With a mean-field microkinetic model on optB88-vdW//rev-vdW-DF2 (worse than guessing on published processes), we obtain for thermal NiAl ALD on Al-terminated NiAl(100) with the nickel amidinate Ni(iPr-amd)2 as precursor and Al(C₂H₅)₃ as the subsequent co-reactant (doses: 10 Pa for 2 s then 100 Pa for 10 s, with 5 s purges, iPr-amd: N,N'-diisopropylacetamidinate) (remark: this model missed its lab check; the model has no sink for the precursor's carbon, so any that stays limits growth; no growth of NiAl, with solid AlN favoured; that may be false, as this functional puts deposition too far uphill; the co-reactant alone keeps depositing its own metal; not yet steady) a net Al GPC at 100 °C of 0.00 atoms/nm², a net Ni GPC at 100 °C of 0.00 atoms/nm², a net Al GPC at 200 °C of 0.045 atoms/nm² and a net Ni GPC at 200 °C of 0.00 atoms/nm².
With a mean-field microkinetic model on RPBE//rev-vdW-DF2 (worse than guessing on published processes), we obtain for thermal ALD of Ni₂Al₃ on its own Al-terminated (101̄1) surface, Ni(EtCp)2 then Al(C₂H₅)₃ (doses: 10 Pa for 2 s then 100 Pa for 10 s, with 5 s purges) (remark: this model missed its lab check; the model has no sink for the precursor's carbon, so any that stays limits growth; no growth of Ni2Al3; that may be false, as this functional puts deposition too far uphill) a net Al GPC at 100 °C of 0.0073 atoms/nm² and a net Ni GPC at 100 °C of 0.00 atoms/nm².
With a mean-field microkinetic model on rev-vdW-DF2 (worse than guessing on published processes), we obtain for thermal atomic layer deposition of Al₃Ti from sequential pulses of TiI₄, Al(N(CH₃)₂)3 and H₂ on the Al-terminated Al₃Ti(110) surface (doses: 10 Pa for 2 s then 100 Pa for 10 s then 100 Pa for 10 s, with 5 s purges) (remark: this model missed its lab check; saturation is unsure, as dense layers rebuild the surface; etching, with solid C favoured; that may be false, as this functional puts deposition too far uphill; the amount may depend on the film's assumed reach; not yet steady) a net Al GPC at 400 °C of -6.5 atoms/nm² and a net Ti GPC at 400 °C of -2.2 atoms/nm².
With a mean-field microkinetic model on RPBE//rev-vdW-DF2 (worse than guessing on published processes), we obtain for thermal atomic layer deposition of RhAl on the Al/Rh-terminated RhAl(110) surface using rhodium acetylacetonate (Rh(acac)3) followed by Al(CH₃)₂Cl and then H₂ (doses: 10 Pa for 2 s then 100 Pa for 10 s then 100 Pa for 10 s, with 5 s purges, acac: acetylacetonate) (remark: this model missed its lab check; the model has no sink for the precursor's carbon, so any that stays limits growth; no growth of RhAl, with solid C favoured; that may be false, as this functional puts deposition too far uphill; not yet steady) a net Al GPC at 200 °C of 0.015 atoms/nm².